Simulation summary

| Crystal | Symmetry | Theory | Longitudinal speed of sound in a polycrystal [km/s] | Transverse speed of sound in a polycrystal [km/s] | Elastic Debye temperature [K] |
|---|---|---|---|---|---|
| Hf5TiSi6 | C2 | PBEsol | 5.575 | 3.256 | 423.9 |
| EuMgAl3 | F222 | PBEsol | 5.230 | 3.150 | 371.5 |
| Ni4Au | C2/m | r2SCAN | 4.922 | 2.451 | 357.4 |
| Ba2HgIn | Immm | MACE-MPA-0 (machine-learned potential) | 2.723 | 1.601 | 157.1 |
| Ti6TaCo5 | Immm | PBEsol | 5.647 | 2.674 | 378.1 |
| CaMgAgGaSe4 | I-4 | PBEsol | 3.739 | 1.445 | 162.5 |
| Yb2Pd5Pt | I4/mmm | PBEsol | 4.047 | 2.016 | 264.7 |
| NiSn2 | Fm-3m | SevenNet-l3i5 (machine-learned potential) | 3.575 | 1.513 | 184.8 |
| Co3PtNi2 | C2/m | PBEsol | 5.758 | 3.110 | 460.1 |
| K2Rb2CdP2 | R3m | PBEsol | 3.147 | 1.680 | 167.4 |
| GaAl4InP3Sb3 | Pm | r2SCAN | 5.375 | 3.073 | 345.9 |
| Hf2TaRh3Zn6 | Cmm2 | PBEsol | 4.403 | 2.254 | 303.9 |
| SrLaCoH6 | F-43m | PET-OMat-S (machine-learned potential) | 4.642 | 2.577 | 383.6 |
| Y3PbC | Pm-3m | PET-MAD-S 1.6 (machine-learned potential) | 4.823 | 2.923 | 334.8 |
| Ta3Mo3CN5 | P2 | PBEsol | 7.442 | 4.368 | 662.0 |
| MgZrPtAg | F-43m | SevenNet-0 (machine-learned potential) | 3.979 | 1.499 | 192.1 |